Computed values

compound & system & method & binding energy of the two layers [J/m²] \\
\hline
tungsten disulfide & 2D sheet, 2L, θ = 180°, S atop W & MACE-MPA-0+D3(BJ) (machine-learned potential) & 0.595 \\